First-principles data

compound & case & functional & remark & result \\
\hline
a free-standing (0001) film of 6 cation layers cut from hexagonal (P-3m1) La2O3 & indexed on a 3.9 × 3.9 × 6.1 Å cell, 2×2 cell, bare, doped with 1 Lu for La per 53 Å² cell, dopants in the middle layers & one-shot HSE06 on r2SCAN+rVV10 orbitals and geometries & not checked against measurements & solution energy (taking up bixbyite Lu2O3 and giving off hexagonal La2O3) 0.791 eV per Lu \\
unsupported (101) nanosheet comprising 6 cationic layers of t-ZrO$_{2}$ (P42/nmc) & indexed to lattice parameters 3.6, 3.6 and 5.2 Å, clean slab, each 45 Å² surface cell containing 1 O vacancy and 2 Lu on second-cation-layer Zr sites & r2SCAN on r2SCAN+rVV10 geometries & not checked against measurements & Lu dopant solution energy vs. bixbyite Lu$_{2}$O$_{3}$ taken in and monoclinic ZrO$_{2}$ expelled -0.441 eV per Lu; doping-induced change in the vacuum level difference (dopant-side surface minus opposite surface) -0.96 eV \\